Compound & Symmetry & Method & C11 [GPa] & C12 [GPa] & C13 [GPa] & C22 [GPa] & C23 [GPa] & C33 [GPa] \\
\hline
YGe & Pnma, #62 & DFT-r2SCAN & 158 & 61.4 & 43.4 & 159 & 31.9 & 180 \\
SrIn₂S₄ (strontium indium sulfide) & Fddd, #70 & r2SCAN+rVV10 & 103 & 26.0 & 22.8 & 60.0 & 24.2 & 68.0 \\